DFT results

## orthorhombic ZrTiCoGe (Pmc21, no. 26)
MS-B86bl results
electronic density of states near the Fermi level (within about 0.4 eV): 0.831 states/eV per atom